Calculated properties

We ran WC on TiCo₂Pt (P4/mmm) (under biaxial strain of -2.25% in the (001) plane) and found that its electronic density of states near the Fermi level (within about 0.2 eV) is 0.850 states/eV per atom, its ⟨vF⟩ is 2.441 10⁵ m/s, its spin polarisation near the Fermi level is -73.28 % and its maximum atom-resolved spin moment is 1.114 Bohr magnetons.
When GaAl₃N₄ (R3m) is calculated with PET-OMAD-S (machine-learned potential), the atomic volume is 10.7 Å³/atom.
We ran GGA-PBEsol on Hf₂N₂O (C2/m) and found that its calculated minimum direct band gap is 1.852 eV.
When Hf2Sn3S10 (P-3m1) is calculated with rVV10, the CBM effective mass is 0.51 m₀.
We ran optB88-vdW on LuNbAl4 (F-43m) and found that its incompressibility is 109 GPa.
When ScYN₂ (P3̄m1) is calculated with r²SCAN, the CBM effective mass is 0.22 m₀.
When MnCoP₄ (P2/m) is calculated with TM, the calculated E_gap is 0.00 eV.
We ran DFT-LDA on W3Co (Pm-3n) and found that its magnetization M is 0.23 μB per atom.
We ran HSE on Co₂HfSi₂ (I4/mmm) and found that its atomic volume is 13.0 Å³/atom.
When Mn₂Ge₂STe₃ (R3m) is calculated with N12 (remark: not the ground state; doubtful), the electronic density of states near the Fermi level (within about 0.2 eV) is 0.590 states/eV per atom.
We ran GGA-PBEsol on CoAu₂CuSn₂ (Immm) (-0.75% [100] uniaxial strain) (remark: not the ground state) and found that its lowest optical phonon frequency at Γ (imaginary shown as negative) is 51.94 cm-1.
When Cd₂Si₂PSbAs₂ (C2) (+2% [010] uniaxial strain, lateral dimensions fixed) is calculated with r²SCAN0, the calculated minimum direct band gap is 2.057 eV, the strain energy per atom is 3.282 meV atom⁻¹ and the uniaxial stress (tension positive) is 2.143 GPa.